{"compound": "the reaction SiHCl3* → SiHCl2* + Cl* on Si-terminated tetragonal MoSi2(112) precovered with 6.5 Br per nm²", "system": "1.24 nm² cell", "method": "RPBE//rev-vdW-DF2", "remark": "the layer has a lower arrangement that the search missed; the barrier may be too high, as the path starts above the reactants' lowest state; the surface itself rearranges; counts from the reactant's rearranged layer; the top may be too high, as its layer is in a higher form than the reactant's; it binds differently on the clean surface", "change in transition-state energy from the clean surface, with both energies relative to the gas [eV]": 2.76}
{"compound": "splitting of Pt(PF₃)* into Pt* and PF₃* on Si-terminated PtSi(011), indexed with b < a < c, precovered by 10.1 Si per square nanometre", "system": "cell cross-section 1.58 nm^2", "method": "r2SCAN+rVV10//rev-vdW-DF2", "remark": "the same calculation in rev-vdW-DF2 missed its lab check on clean surfaces' barriers; the saddle has no imaginary mode on a rigid slab; it binds differently on the clean surface", "change in transition-state energy from the clean surface, with both energies relative to the gas [eV]": -0.89}
{"compound": "reaction Co(tmeda)Cl2* → Co(CH3N(CH3)CH2CHN(CH3)CH3)Cl2* + H* on Si-terminated CoSi2(111) precovered with 16.1 Si per nm²", "system": "1.49 nm² cell, tmeda: tetramethylethylenediamine", "method": "optB88-vdW//rev-vdW-DF2", "remark": "the same calculation in rev-vdW-DF2 missed its lab check on clean surfaces' barriers; the clean surface was searched harder than the layer; only an estimate, as no saddle converged; a reactant or product has no intact minimum; the clean surface's value is doubtful; it binds differently on the clean surface", "change in transition-state energy from the clean surface, with both energies relative to the gas [eV]": 0.43}
{"compound": "acac ligand detachment from Ir(acac)3* to give Ir(acac)2* + acac* on Ir(111) with Al preadsorbed at 11.2 × 10¹⁴ atoms/cm²", "system": "1.61 nm² cell, acac: acetylacetonate", "method": "rev-vdW-DF2", "remark": "this method missed its lab check on clean surfaces' barriers; the surface itself rearranges; the layer rearranges into a higher form than its reference, and a lower one may exist; the search may have missed a lower arrangement of the layer; the clean surface was searched harder than the layer; DFT didn't follow the whole path; the clean surface's value is doubtful; it binds differently on the clean surface", "change in transition-state energy from the clean surface, with both energies relative to the gas [eV]": -2.21}
{"compound": "the reaction Ru(PhEt)(chd)* → Ru(chd)* + PhEt* on Ru(0001) precovered with 7.5 O per nm²", "system": "1.59 nm² cell, PhEt: ethylbenzene, chd: 1,3-cyclohexadiene", "method": "RPBE//rev-vdW-DF2", "remark": "the clean surface's value is doubtful", "change in transition-state energy from the clean surface, with both energies relative to the gas [eV]": -0.77}
{"compound": "the reaction W(CH3)6* → W(CH2)(CH3)5* + H* on Si-terminated tetragonal WSi2(112) precovered with 3.2 N(CH3)2 per nm²", "system": "1.24 nm² cell", "method": "r2SCAN+rVV10//rev-vdW-DF2", "remark": "the same calculation in rev-vdW-DF2 missed its lab check on clean surfaces' barriers; the clean surface's value is doubtful", "change in transition-state energy from the clean surface, with both energies relative to the gas [eV]": 0.88}
{"compound": "reaction Ni(dmap)2* → Ni(CH3N(CH3)CHCH(CH3)O)(dmap)* + H* on Ni/Si-terminated NiSi(111) precovered with 2.6 H per nm²", "system": "1.54 nm² cell, dmap: 1-dimethylamino-2-propoxide", "method": "optB88-vdW//rev-vdW-DF2", "remark": "the same calculation in rev-vdW-DF2 missed its lab check on clean surfaces' barriers; the clean surface was searched harder than the layer; further bonds break past the saddle", "change in transition-state energy from the clean surface, with both energies relative to the gas [eV]": 0.66}
{"compound": "reaction CH3OH* → CH3* + OH* on Rh(111) precovered with 2.5 Me-amd per nm²", "system": "1.57 nm² cell, Me-amd: N,N'-dimethylacetamidinate", "method": "rev-vdW-DF2", "remark": "this method missed its lab check on clean surfaces' barriers; the barrier may be too high, as the path starts above the reactants' lowest state; it binds differently on the clean surface; the clean surface's cell may differ in width", "change in transition-state energy from the clean surface, with both energies relative to the gas [eV]": 0.02}
{"compound": "the reaction SiH2Cl2* → SiHCl2* + H* on Si-terminated MnP-type RhSi(011) (axes b < a < c) precovered with 4.4 PF3 per nm²", "system": "1.58 nm² cell", "method": "optB88-vdW//rev-vdW-DF2", "remark": "the same calculation in rev-vdW-DF2 missed its lab check on clean surfaces' barriers; it binds differently on the clean surface", "change in transition-state energy from the clean surface, with both energies relative to the gas [eV]": 0.54}
{"compound": "splitting of surface-bound N₂H₄ into 2 surface-bound NH₂ fragments on the (110) face of molybdenum already carrying 2.9 (CH₃)₃CN per square nanometer", "system": "cell cross-section 1.75 nm^2", "method": "r2SCAN+rVV10//rev-vdW-DF2", "remark": "the same calculation in rev-vdW-DF2 missed its lab check on clean surfaces' barriers; the clean surface's cell may differ in width", "change in transition-state energy from the clean surface, with both energies relative to the gas [eV]": 0.64}
{"compound": "the reaction SiH3N(CH3)2* → N(CH3)2* + SiH3* on Si-terminated Mo3Si(110) precovered with 8.9 Si per nm²", "system": "1.35 nm² cell", "method": "RPBE//rev-vdW-DF2", "remark": "it binds differently on the clean surface", "change in transition-state energy from the clean surface, with both energies relative to the gas [eV]": -0.13}
{"compound": "elementary step Co(CO)₃(NO)* → Co(CO)₃* + NO* over the Al/Co termination of CoAl(110) after deposition of 14.3 Al atoms per nm²", "system": "cell cross-section 0.91 nm^2", "method": "optB88-vdW//rev-vdW-DF2", "remark": "the same calculation in rev-vdW-DF2 missed its lab check on clean surfaces' barriers; the surface itself rearranges; only an estimate, as no saddle converged; the clean surface's value is doubtful", "change in transition-state energy from the clean surface, with both energies relative to the gas [eV]": 0.00}
{"compound": "reaction Al(C2H5)3* → Al(C2H5)2* + C2H5* on Al/Sc-terminated Al3Sc(111) precovered with 2.5 Me-amd per nm²", "system": "2.03 nm² cell, Me-amd: N,N'-dimethylacetamidinate", "method": "rev-vdW-DF2", "remark": "this method missed its lab check on clean surfaces' barriers; the layer rearranges into a higher form than its reference, and a lower one may exist; the clean surface's cell may differ in width", "change in transition-state energy from the clean surface, with both energies relative to the gas [eV]": 1.24}
{"compound": "Ta(CH₂)(CH₃)₂Cl₂–H bond-breaking step Ta(CH₃)₃Cl₂* → Ta(CH₂)(CH₃)₂Cl₂* + H* on Si-terminated TaSi₂(10-12) with 6.5 CH₃ nm⁻² preadsorbed", "system": "cell cross-section 1.53 nm^2", "method": "rev-vdW-DF2", "remark": "this method missed its lab check on clean surfaces' barriers; the surface itself rearranges; the layer rearranges into a higher form than its reference, and a lower one may exist; a lower path, on which other bonds change too, may exist; it binds differently on the clean surface", "change in transition-state energy from the clean surface, with both energies relative to the gas [eV]": 1.83}
{"compound": "the reaction CoCp2* → Co(Cp)* + (Cp)* on Co/Si-terminated CoSi(100) precovered with 6.4 Cl per nm²", "system": "1.56 nm² cell", "method": "RPBE//rev-vdW-DF2", "remark": "the clean surface's value is doubtful; DFT didn't follow the whole path; it binds differently on the clean surface", "change in transition-state energy from the clean surface, with both energies relative to the gas [eV]": 0.69}
{"compound": "the reaction NiCp(NO)* → Ni(cyclo[CCHCHCHCH])(NO)* + H* on Al/Ni-terminated NiAl(110) precovered with 22.4 Ni per nm²", "system": "0.94 nm² cell", "method": "r2SCAN+rVV10//rev-vdW-DF2", "remark": "the same calculation in rev-vdW-DF2 missed its lab check on clean surfaces' barriers; the surface itself rearranges; may include the slab's own magnetism; the layer rearranges into a higher form than its reference, and a lower one may exist; it binds differently on the clean surface", "change in transition-state energy from the clean surface, with both energies relative to the gas [eV]": -1.61}
{"compound": "reaction Ru(EtCp)2* + H* → Ru(EtCp)* + EtCpH* on Al-terminated RuAl(100) precovered with 13.6 H per nm²", "system": "1.61 nm² cell, EtCpH: 1-ethylcyclopentadiene", "method": "rev-vdW-DF2", "remark": "this method missed its lab check on clean surfaces' barriers; only an estimate, as no saddle converged; it binds differently on the clean surface; the clean surface's cell may differ in width; the clean surface's value is doubtful", "change in transition-state energy from the clean surface, with both energies relative to the gas [eV]": -1.51}
{"compound": "reaction Al(N(CH3)2)3* → Al(N(CH3)2)2* + N(CH3)2* on Al-terminated θ-CuAl2(001) precovered with 2.2 Me-amd per nm²", "system": "1.83 nm² cell, Me-amd: N,N'-dimethylacetamidinate", "method": "r2SCAN+rVV10//rev-vdW-DF2", "remark": "the same calculation in rev-vdW-DF2 missed its lab check on clean surfaces' barriers; the layer has a lower arrangement that the search missed; the layer rearranges into a higher form than its reference, and a lower one may exist", "change in transition-state energy from the clean surface, with both energies relative to the gas [eV]": 1.06}
{"compound": "AlH(CH₃)₂* → AlH(CH₃)* + CH₃* on the (110) face of IrAl, Al/Ir-terminated, with 2.9 PF₃ nm⁻² preadsorbed", "system": "cell cross-section 1.02 nm^2", "method": "RPBE//rev-vdW-DF2", "remark": "the layer rearranges into a higher form than its reference, and a lower one may exist; the clean surface was searched harder than the layer", "change in transition-state energy from the clean surface, with both energies relative to the gas [eV]": 0.63}
{"compound": "splitting of adsorbed SiH₂Cl₂ into adsorbed SiH₂Cl and one chlorine adatom on Si-terminated NbSi₂(10-12) with silicon predeposited at an areal density of 13.7 atoms/nm²", "system": "cell cross-section 1.53 nm^2", "method": "r2SCAN+rVV10//rev-vdW-DF2", "remark": "the same calculation in rev-vdW-DF2 missed its lab check on clean surfaces' barriers; the layer has a lower arrangement that the search missed; it binds differently on the clean surface", "change in transition-state energy from the clean surface, with both energies relative to the gas [eV]": 0.91}